Simulation summary

## Ba5Y8Zn4O21 (I4/m)
HSE06 results
calculated energy band gap: 4.9 eV

## Hf2TiPd2Cu2As4 (Pm, No. 6)
HSE06 results
calculated energy band gap: 0.0 eV

## Y5As2O10Cl (C2/m, No. 12)
r²SCAN results
calculated energy band gap: 3.6 eV

## C16H17NO4SZn (P21)
HSE06 results
calculated energy band gap: 3.2 eV

## Na3Cm2(BO3)3 (Amm2, No. 38)
HSE06 results
calculated energy band gap: 4.8 eV

## ThGeSe (I4/mmm, No. 139)
HSE06 results
calculated energy band gap: 0.0 eV

## Mg2Ir2Si (Immm, No. 71)
r²SCAN results
calculated energy band gap: 0.0 eV

## C16H20CoN14 (P-1, No. 2)
HSE06 results
calculated energy band gap: 3.6 eV